PBEsol gives MgCaO₄ [P2₁/c] (ordered P-1 structure with 67% unlike-atom pairs) a ΔE relative to the P21/c configuration of -0.007 meV/atom.

PET-OMat-S (machine-learned potential) predicts that Hf2IrPdSi2 [Pmn21] has a ΔE relative to the P21/c configuration of 6.087 meV/atom.